PBE predicts that LaPdRuSn2 (I-4m2) has a density of states within about 0.2 eV of the Fermi energy of 0.730 states/eV per atom. PET-OMAD-S (machine-learned potential) gives the hexagonal AgCu2Sn(11-20) surface (P-6m2, hexagonal) (8.1 Å film) (remark: doubtful: the cells may differ in a second way, such as a distortion that only some of them made, so their differences needn't come from the stated change) an E_surf of 0.90 J m-2. PBEsol predicts that monoclinic HfZrSn2Se8 (C2, monoclinic) (remark: doubtful) has a direction-averaged hole mass mh (harmonic mean) of 0.632 mₑ. PBE+D3(BJ) predicts that Pb at the Au position in tetragonal aurous bromide (AuBr) (P4_2/ncm, tetragonal) (under -1.6% of biaxial strain in the (001) plane, 1 in 16) (remark: doubtful: the moment doesn't fit the electron count, so bands are partly filled on this k-mesh) has a net magnetic moment of the simulation cell (spin only) of 0.556 μB and a maximum atom-resolved spin moment of 0.077 μB. RPBE predicts that C substituting for N (next to 3 Si) in Ge3Si3N8 (P-6) (12.5% C) (remark: doubtful) has a net magnetic moment of the simulation cell (spin only) of 0.111 μB and a maximum atom-resolved spin moment of 0.043 μB. PBEsol gives tetragonal Al2PN (P-4m2, tetragonal) a density ρ of 2.783 g/cm³, an average nearest-neighbor distance of 2.058 angstrom, a N–neighbour distance averaged over the 4 closest atoms of 1.981 angstrom and a P–neighbour distance averaged over the 4 closest atoms of 2.291 angstrom. LDA predicts that trigonal Zr2CN (P-3m1, trigonal) has a density of states within about 0.4 eV of the Fermi energy of 0.228 states/eV per atom. SCAN predicts that rhombohedral ordered AlP0.5As0.5 (R3m, rhombohedral) (under -1.2% of biaxial strain in the (0001) plane ({111} on the underlying cubic axes)) has a calculated largest energy gap near the Fermi level of 1.575 eV and a calculated ε(lowest unoccupied) − ε(highest occupied) of 1.575 eV.